Relaxed structures from a DFT study of the gas-phase oxidative addition Ir(hfac)(CO) + CH3OH → IrH(CH3O)(hfac)(CO); hfac: hexafluoroacetylacetonate

They can include metastable forms and fragments. Learned potentials proposed many of the starting structures.

A free molecule (7 C, 6 F, 5 H, 1 Ir and 4 O atoms, singlet), relaxed in ωB97X-D3(BJ):
23
pbc="F F F"
Ir -1.058 0.343 0.739
C -1.989 2.436 2.595
H -3.056 2.25 2.366
H -1.869 3.514 2.793
H -1.73 1.888 3.52
O -1.137 2.09 1.531
C -2.724 -0.236 1.277
O -3.744 -0.626 1.606
H -0.484 -0.662 1.747
O -0.861 -1.302 -0.534
C 0.165 -1.568 -1.209
C 1.362 -0.845 -1.309
H 2.153 -1.233 -1.946
C 1.564 0.376 -0.661
O 0.789 0.999 0.117
C 2.891 1.134 -0.892
F 3.512 1.338 0.276
F 3.73 0.46 -1.695
F 2.645 2.324 -1.457
C 0.006 -2.869 -2.029
F 1.119 -3.186 -2.707
F -0.29 -3.892 -1.215
F -0.994 -2.731 -2.913

The reactants' complex (7 C, 6 F, 5 H, 1 Ir and 4 O atoms, singlet), relaxed in ωB97X-D3(BJ):
23
pbc="F F F"
Ir -0.961 -0.04 1.031
C -1.573 -0.562 2.668
O -1.981 -0.87 3.7
O 0.395 -1.499 0.986
C 1.181 -1.704 0.025
C 1.3 -0.997 -1.187
H 2.045 -1.331 -1.904
C 0.515 0.105 -1.51
O -0.401 0.644 -0.815
C 0.728 0.816 -2.859
F 1.064 2.101 -2.654
F -0.407 0.796 -3.578
F 1.694 0.25 -3.598
C 2.122 -2.897 0.29
F 1.416 -3.991 0.605
F 2.885 -3.191 -0.776
F 2.941 -2.617 1.317
C -2.134 2.697 1.706
H -1.114 3.098 1.615
H -2.881 3.461 1.446
H -2.302 2.345 2.731
O -2.313 1.553 0.843
H -2.219 1.831 -0.081
